DFT results

* AgSnF6 (No. 2): r2SCAN calculated VBM–CBM gap 1.01 eV
* LiMnRuO6 (No. 5): HSE06 calculated VBM–CBM gap 1.58 eV